DFT results

Q: What does HSE06 give for a Mn substitutional on Ni in 2H-BaNiO3 (1 of 12 replaced)?
A: The computed widest gap near the Fermi level is 3.130 eV, the computed gap between filled and empty levels is 3.130 eV, the net spin moment of the cell is 3 μB and the largest spin moment on one atom is 2.887 μB.

Task: estimate the r²SCAN result for an Y substitutional on vanadium in paramontroseite O2V in No. 62 (1 of 8 replaced).
Answer: lattice constant a 9.660 Å, lattice constant b 3.007 Å, lattice constant c 4.680 Å, mean distance from the doped site to its 6 nearest neighbours 2.229 Å and change in volume per atom 7.239 %

Task: estimate the r²SCAN result for a Se substitutional on O (next to 4 Mg and 2 Zn) in MgO2Zn in No. 10 (1 of 16 replaced).
Answer: lattice constant a 5.355 Å, lattice constant b 3.051 Å, lattice constant c 10.14 Å, mean distance from the doped site to its 6 nearest neighbours 2.380 Å and change in volume per atom 7.624 %

Q: What does HSE06 give for a neutral Te vacancy (5-fold site) in GeSn2Te4 in No. 2 (vs. pure elements, 35 atoms/cell) (remark: doubtful: it includes the strain energy of another functional's geometry)?
A: The formation energy is 0.7 eV.

Q: What does MACE-MPA-0 (machine-learned potential) give for Al2Lu5N2Y in No. 139?
A: The transverse speed of sound in a polycrystal is 2.979 km/s and the elastic Debye temperature is 358.2 K.

Q: What does BEEF-vdW give for neutral antisite Ni on the Li sublattice in F3LiNi in No. 148 (vs. pure elements, 40 atoms/cell) (remark: doubtful: it includes the strain energy of another functional's geometry)?
A: The formation energy is 5.3 eV.

Q: What does r²SCAN+SOC give for CrSc6Te2 in No. 189?
A: The density of states within about 0.4 eV of the Fermi level is 0.727 states/eV per atom.

Task: estimate the r²SCAN+SOC result for an Ag substitutional on Mg in BMg2Pt6 in No. 225 (1 of 8 replaced) (remark: doubtful: it includes the strain energy of another functional's geometry).
Answer: substitution energy 2.6 eV

Q: What does PET-OMat-S (machine-learned potential) give for Ag2BeS4Sn in No. 121?
A: The lowest optical phonon at the zone centre (negative if imaginary) is 54.76 cm⁻¹.

Q: What does r²SCAN+rVV10 give for Ge2SbSe3 in P21/m?
A: The formation energy is -0.1 eV per atom.

Task: estimate the PBEsol result for a neutral Hf vacancy in AlHfMn4 in No. 216 (24 atoms/cell).
Answer: mean outward shift of the defect site's first shell of neighbours -0.056 Å and largest shift of a host atom 0.132 Å

Q: What does PBEsol give for Cu5MgSc6 in No. 65?
A: The density of states within about 0.4 eV of the Fermi level is 0.898 states/eV per atom.